Calculated properties

Compound & System & Method & Remark & Infrared intensity (per cell, field normal to the surface) [km/mol] \\
\hline
α-cristobalite SiO$_2$(101) with a single-silanol density of 4.9 nm⁻² & band of the N-Si stretch of SiH bonded to two N and O (mixed with the symmetric N-C stretch of CH3 bonded to N; one mode per cell) at the reacting site after the step Hf-O-H* + SiH(NMe2)3 → Hf-O-SiH(NMe2)2* + HNMe2 (earlier: HfCl4 binds at O-H and loses Cl as HCl, then H2O replaces the grafted group's Cl with OH, releasing HCl (three times)), 1.6 nm² cell & DFT-PBEsol & not checked against measurements; the product may have lower forms & 2.8 \\